Simulation summary

Formula; Symmetry; Method; Formation enthalpy [eV/atom]
Mn3Cl8; P2, monoclinic; r2SCAN+rVV10; -1.4
Rb2LiSc(BO3)2; P-3m1; HSE; -2.5
Y2Br3; C2/m, monoclinic; rev-vdW-DF2; -1.6
Nb6Pb3Si4O26; P31m, trigonal; r²SCAN; -2.7